First-principles data

With r2SCAN+D4, we obtain for iodine on the tellurium site (I_Te) (6-fold site) in a sheet of Bi3 Te4 (x_I = 25%) (remark: doubtful) a density of states N(E) averaged over approximately E_F ± 0.4 eV of 0.544 states/eV per atom.
Calculations on chromium on the calcium site (Cr_Ca) in scheelite-type calcium molybdate (1/4 substitution) with r2SCAN+rVV10 yield a substitution energy of 4.93 eV.
With WC, we obtain for the (100) surface of Rb4GaI5 in I4 (5.6 Å film) a valence band maximum below the vacuum level of 4.98 eV.
Calculations on the As1 Ca1 Zn1(010) surface in C2/m, no. 12 (6.3 Å thin film) with TM yield a theoretical smallest valence-to-conduction band gap at the same k-point of 0.507 eV.